Calculated properties

HfO2 (001) (space group Pbcn), 10.4 Å film / r2SCAN / conduction band minimum below the vacuum level: 2.69 eV [expt.: HfO2 (phase not stated): electron affinity = 2.5 eV]
Pb2PdCl6 (001) (space group P21/c), 4.0 Å film / rev-vdW-DF2 / conduction band minimum below the vacuum level: 4.99 eV